Computed values

Sn5Ge4Si [Cm] was studied in TPSS, where its D(E) averaged from about 0.2 eV below to about 0.2 eV above EF equals 0.027 states/eV per atom.
monoclinic ordered In0.5GaAl0.5PN [P2, #3] (uniaxial strain ∥ [010]: +2%, transverse dimensions constant) was studied in AM05, where its D(E) averaged from about 0.2 eV below to about 0.2 eV above EF equals 0.082 states/eV per atom.
Within r2SCAN+SOC, Sr2Ga2Bi [Cmmm] (+2% biaxial strain in the (001) plane) is found to have a volume per atom of 30 A^3/atom.
Mn3FeHg2Al2 [Fmmm] (on the lattice of Mn3FeZn2Al2) was studied in MACE-MPA-0 (machine-learned potential), where its bulk modulus K equals 234 GPa.
trigonal Hf2Zr3N4 [P-3m1, #164] ((0001) in-plane biaxial strain of +1.5%) was studied in PBEsol, where its calculated bandgap equals 0.0 eV.
Within PBEsol+DMFT, Zr4Ir2Co [R-3m] (-1% biaxial strain in the (0001) plane) is found to have a maximum long-time d-shell magnetic moment in the paramagnetic phase of 0.646 μB, a largest instantaneous d-shell magnetic moment of 1.544 μB and a quasiparticle mass enhancement of 1.477.
Within r2SCAN, rhombohedral Cu3NO3Se [R3c, #161] (remark: without LO-TO splitting) is found to have a highest optical phonon frequency at Γ of 770 cm⁻¹.
Within HSE06+D3, tetragonal O (oxygen) [P4_2/mnm, #136] is found to have a lattice parameter along the a axis of 4.606 angstrom, a unit-cell parameter c of 3.600 angstrom, a D_calc of 1.391 g/cm³, a mean nearest-neighbor separation of 1.209 angstrom, a distance from oxygen to the closest atom in its first coordination shell of 1.209 angstrom and a longest O bond length in the first coordination shell of 1.209 angstrom. Experimentally, O2 (solid, Pm-3n) has a density of 1370 kg/m³ (54.36 K, at the triple point).